| Crystal | Space group | Functional | Energy relative to the C2/m order with 57% unlike pairs [meV/atom] |
|---|---|---|---|
| orthorhombic InN₃ScY | Imm2 | r²SCAN | 0.051 |